Calculated properties

transition-state theory on HSE06-D3(BJ)//r2SCAN+rVV10 run on α-cristobalite SiO2(101) at a hydroxyl coverage of 4.9 nm⁻² (one OH per silanol Si), reaction O-SiH(NMe2)2* + OH → O-SiH(NMe2)(OH)* + NMe2 (ligand's substitution by a radical; following O-H* + SiH(NMe2)3 → O-SiH(NMe2)2* + HNMe2; the grafted Si is bonded to one O of the surface), 1.63 nm² supercell (remark: not checked against measurements; a higher saddle may lie on the way; an electron probably moves, or a bond changes, on adsorption; the products lie above the transition state; the surface has already gained unpaired spins) finished: base-10 log of the elementary-step rate constant, in s⁻¹, from the adsorbed initial state at 100 °C = 9.9, base-10 log of the elementary-step rate constant, in s⁻¹, from the adsorbed initial state at 200 °C = 10.6, base-10 log of the elementary-step rate constant, in s⁻¹, from the adsorbed initial state at 300 °C = 11.1, base-10 log of the elementary-step rate constant, in s⁻¹, from the adsorbed initial state at 400 °C = 11.4